Compound	Space group	Case	Functional	Remark	Incompressibility [GPa]	measured
SnVS2Se2	P-3m1, no. 164	-	DFT-LDA	-	39	-
Cu2ZnTiS4	I-4, no. 82	-	HSE12s	-	73	-
CaRuIn	Pnma, no. 62	-	MACE-MPA-0 (machine-learned potential)	-	67	-
LaPtBiO	P4/nmm, no. 129	-	MACE-MPA-0 (machine-learned potential)	doubtful: it relaxed to a cell whose proportions differ from the given one's by over 8%	45	-
PO2	P21/c, no. 14	-	r2SCAN+D3(BJ)	-	39	-
NiAg5	Cmmm, no. 65	-	SevenNet-l3i5 (machine-learned potential)	-	114	-
Na3ScCl6	R-3, no. 148	keeping the Na3LuCl6 lattice	PET-OMAD-S+D3(BJ) (machine-learned potential)	-	21	-
Mo2CrTaN4	P-3m1, no. 164	keeping the Mo2CrRuN4 lattice	MACE-MPA-0 (machine-learned potential)	-	501	-
KLaCl4	P4/mmm	on the lattice of KLaBr4	LDA+SOC	-	15	-
Mg4RuAu3	P4/mmm, no. 123	-	PET-OMat-S (machine-learned potential)	-	85	-
CuCd2ScTe4	I-42m, no. 121	keeping the CuCd2GaTe4 lattice	DFT (r2SCAN)	-	56	-
SrCu2GeSb2	P-3m1, no. 164	keeping the SrCu2SnSb2 lattice	DFT (PBEsol)	-	42	-
LaRhSiP	P4/nmm, no. 129	-	DFT (PBEsol)	-	110	-
CsSbF4	C2	-	DFT (PBEsol)	-	16	-
ReFe2Al	F-43m	-	DFT (PBEsol)	-	226	-
HgZnSSe	R3m, no. 160	-	DFT (PBEsol)	-	60	-
Cs2SiS3	C2/m, no. 12	-	DFT (PBEsol)	-	16	-
In8P3Sb5	Cm, no. 8	Cm ordered phase, 54% dissimilar pairs	PET-OMat-S (machine-learned potential)	-	43	-
LiGa3As2Se2	P-4m2	-	DFT (PBEsol)	-	50	-
KLiTlAs	R3m, no. 160	-	PBEsol+D3(BJ)	-	27	-
Al5Sb3Se3	Pmm2, no. 25	-	DFT (PBEsol)	-	35	-
TiTa2CoAl8	Pmm2, no. 25	-	PET-OMat-S (machine-learned potential)	-	122	-
MgY	Pm-3m, no. 221	keeping the MgLa lattice	BLYP	-	20	unstrained MgY (Pm-3m): bulk modulus 42 GPa (Voigt average from measured stiffnesses)
zinc-blende HgTe	-	-	r2SCAN+D3(BJ)	-	42	bulk modulus 43 GPa (zincblende)